1. zinc-blende ZnSe [F-43m], interstitial F, in the lowest form on its migration path: r2SCAN meta-GGA (remark: not checked against measurements) relaxation volume in charge state -1 with the Fermi level at the valence band maximum 5.1 Å³, relaxation volume in charge state -1 with the Fermi level at the conduction band minimum -5.4 Å³
2. W on Ga's site with added H near the interface of amorphous Al2O3 on amorphous InGa3Zn2O8, 6.4 Å into the amorphous InGa3Zn2O8 from interface 1: HISS (remark: one site in one model; includes a wider rearrangement of the stack; an unsure charge correction; not checked against measurements) ΔE of the passivation reaction with H$_{2}$ molecules as reference, E$_{F}$ = midgap of a-InGa$_{3}$Zn$_{2}$O$_{8}$ (ΔE < 0 exothermic) -2.28 eV
3. gallium zinc oxide (amorphous, 1 Ga per 1 Zn), Ga atom (neighbours O at 1.82, 1.82, 1.85 and 1.88 Å; nearest metal Zn at 2.88 Å; 4.63 Å from the defect) at an O vacancy holding one H (charge 0; as H on metal; the missing O was bonded to 1 Ga and 2 Zn; nearest metals Ga at 1.7 Å, Zn at 2.0 Å, Zn at 2.1 Å, Ga at 2.9 Å and Zn at 3.3 Å): LAK on r2SCAN geometries (remark: a learned potential made the glass; it may ionize in a larger cell; this form is never the stable one in HSE06) atomic s spin population ρ$_{s}$ in the PAW sphere 0.005 electrons, p contribution to the atom's net spin in its projector augmented-wave (PAW) sphere 0.005 electrons, spin-up minus spin-down d occupation in the atom's PAW sphere 0.001 electrons
4. θ-Al2O3 [C2/m], N on O's site next to Si on Al's site, charge +1, spin 1/2, on the Al site with 4 O at a mean 1.77 Å and the O site with 3 Al at a mean 1.79 Å, about C1 symmetry, nucleus: N with 1 Si at 1.72 Å and 2 Al at 1.86 to 1.97 Å, part of the defect and with the most spin: HSE06 hybrid DFT l = 1 component of the spin population in the atom's PAW sphere 0.542 electrons
5. gallium zinc oxide (amorphous, 1 Ga per 5 Zn), O atom (bonded to 1 Ga and 3 Zn; 3.60 Å from the defect) at an O vacancy holding one H (charge -1; as H on metal; the missing O was bonded to 4 Zn; nearest metals Zn at 1.6 Å, Zn at 1.8 Å, Zn at 2.1 Å, Zn at 2.3 Å and Zn at 3.1 Å): HSE06 on r2SCAN geometries (remark: such values missed their lab check; a learned potential made the glass; it may ionize in a larger cell; metals trap two of the electrons, and in HSE06 such forms are almost never as stable as charge +1) oxygen-17 quadrupolar coupling C_Q 3.82 MHz
6. bare (010)-oriented β-Ga$_{2}$O$_{3}$ surface, B atom (in B2H5; bonded to 3 H and B, and to O of the surface) of reacted B2H6 (split into B2H5 (on O) and H (on Ga)), coverage = 0.73/nm2: r2SCAN on r2SCAN+rVV10 geometries (remark: the surface is metastable, as it has a lower form; other products may be lower) Q$_{Bader}$ of B (ground state) 2.02 e, Bader charge of B with the core hole (hole charge included) 0.63 e, change in adsorbate Bader electron population from the ground state to the core-hole state (overestimates electron transfer) 0.48
7. hydroxylated wurtzite ZnO(0001), with 5.6 bridging OH per nm², surface O atom (bonded to H and Zn, and to Zn of the adsorbate; donating an H bond to O; 0.7 Å above the adsorbate-free surface's top heavy atom) beside the adsorbed product of the step O-ZnMe* + H2O → O-Zn(OH)* + CH4 (earlier: ZnMe2 binds at O-H and loses Me as CH4), coverage 0.92 per nm²: r2SCAN ΔSCF on r2SCAN+rVV10 geometries (remark: its lab check passed, but had no case like this; the slab has an unscreened polarization field; the product may have lower forms) O 1s core-level shift from the substrate line (final-state part only) 1.09 eV
8. AbbA–BccB–CbbC–BccB-stacked 4L GaSe, sites labeled bottom to top, uppercase for anions and lowercase for cations: r2SCAN+rVV10 (remark: not checked against measurements) contribution of layer 1 from the bottom to the conduction band minimum 20 %, contribution of layer 2 from the bottom to the conduction band minimum 32 %, contribution of layer 3 from the bottom to the conduction band minimum 30 %, contribution of layer 4 from the bottom to the conduction band minimum 18 %
9. indium gallium oxide (amorphous, 1 In per 2 Ga), O atom (bonded to 2 Ga; to 3 Ga without the defect; 2.69 Å from the defect) at an O vacancy holding two H (charge 0; as two H on metals; the missing O was bonded to 3 Ga; nearest metals Ga at 1.9 Å, Ga at 2.3 Å, Ga at 2.7 Å, Ga at 3.0 Å and Ga at 3.3 Å): HSE06 on r2SCAN geometries (remark: such values missed their lab check; a learned potential made the glass; includes a lasting rearrangement of the glass; the sign means little, as η is near 1) oxygen-17 quadrupolar coupling C_Q 4.31 MHz
10. aqueous-phase scission of the silicon–germanium bond in Si(GeH$_{3}$)(OH)F-GeH$_{3}$ (a molecular model for SiGe) by the F⁻ ion, plus 3 explicit H2O, etchant conc. 1 M, proceeding associatively: ωB97M-V/SMD//B3LYP-D4 (remark: this method missed its lab check; the change with temperature is unreliable; ωB97M-V's barriers for Ge and SiGe are far above those from measured etch rates) ΔG‡(80 °C, largest rise from reactants or any earlier minimum) 36.8 kJ mol⁻¹, log10 of the pseudo-first-order Eyring rate constant per bond in s⁻¹ at 80 °C and 1 mol/L etchant 7.4
11. silicon carbide [F-43m], under uniaxial compression along [110], all other stress components relaxed: r2SCAN meta-GGA (remark: past the first instability in r2SCAN) stiffness of the softest long-wavelength acoustic mode at 14% compressive strain -4.0 GPa, stiffness of the softest long-wavelength acoustic mode at 16% compressive strain -33.0 GPa, stiffness of the softest long-wavelength acoustic mode at 18% compressive strain -54.9 GPa, stiffness of the softest long-wavelength acoustic mode at 20% compressive strain -65.1 GPa
12. ordered Hf$_{0.5}$Zr$_{0.5}$O$_{2}$ [Pc], substitutional Ta on the Hf site (TaHf), polar orthorhombic phase, Hf and Zr in alternate (001) planes, charge 0, spin 1/2, about C1 symmetry, nucleus: O with 1 Ta at 2.09 Å, 2 Zr at 2.14 to 2.25 Å and 1 Hf at 2.28 Å, 2.09 Å from the atom with the most spin: HSE06 hybrid DFT ¹⁷O A$_{iso}$ 2.48 MHz, anisotropic ¹⁷O hyperfine coupling constant b (A∥ = a + 2b) -2.51 MHz, nuclear quadrupole coupling constant of ¹⁷O -1.65 MHz, nuclear quadrupole coupling asymmetry η 0.77, site spin magnetisation (Voronoi-cell integration) 0.025 electrons
13. nickel [Fm-3m], shear plane (111), shear direction [1-10], remaining stresses zero: DFT (PBEsol) normal strain ε$_{n}$ across the shear plane at γ = 1.4% 0.0 %, normal strain ε$_{n}$ across the shear plane at γ = 3.5% 0.1 %, normal strain ε$_{n}$ across the shear plane at γ = 7% 0.3 %, normal strain ε$_{n}$ across the shear plane at γ = 10.5% 0.7 %, normal strain ε$_{n}$ across the shear plane at γ = 12.2% 0.9 %, normal strain ε$_{n}$ across the shear plane at γ = 14% 1.2 %
14. sinoite (disilicon dinitride oxide), interstitial W atom (W$_{i}$), at the global minimum of its migration energy profile: DFT (PBEsol) (remark: not checked against measurements) relaxation volume in charge state +2 with the Fermi level at the valence band maximum -4.9 Å³, relaxation volume in charge state +2 with the Fermi level at the conduction band minimum 15.9 Å³
15. ditungsten nitride [I4$_{1}$/amd], unsupported Ø 0.46 nm nanowire with [100] axial orientation, made, 6-atom W$_{4}$N$_{2}$ repeat unit, axial transport at 300 K: RPBE on rescaled r2SCAN geometries (remark: not checked against measurements; very sensitive to the Fermi level; run without spin, though it may be magnetic) conductance in the ballistic limit 1.60 G₀, ballistic conductance per unit area 0.723 ×10¹⁵ S/m², ratio of ballistic conductance per cross-sectional area to that of the bulk 0.819, conductivity relative to bulk at the same constant relaxation time 1.04
16. Si(110), with one H on each top Si atom, etch step (*Si)(*SiH)2Si• + PF5(g) → (*Si)(*SiH)2SiF + PF4(g) (the dangling bond taking F from PF5), 1.25 nm² cell: HSE06-D3(BJ)//r2SCAN+rVV10 (remark: its k-points omit Γ, so the gap may be too wide) theoretical pre-reaction bandgap of the thin slab with surface states 1.57 eV, E$_{HOMO}$ (slab, before reaction, vs. vacuum) -5.28 eV, pre-reaction lowest unoccupied energy level of the slab with respect to vacuum -3.71 eV, theoretical gap between the highest occupied and lowest unoccupied levels of the thin slab at the TS, including surface states 1.50 eV, theoretical band gap E$_{g}$ of the thin slab after reaction (surface states included, any gas-phase product removed) 2.51 eV, highest occupied energy level of the slab relative to vacuum after the reaction step and removal of any gaseous product -5.69 eV